DFT results

Compound  Theory  Remark  Reaction energy (each species adsorbed separately) [eV]
splitting of chemisorbed CH3C(CH)CH3 into adsorbed CH3C(C)CH3 and a hydrogen adatom on Si-terminated TaSi2(10-12)  optB88-vdW//rev-vdW-DF2  not checked against measurements  -0.04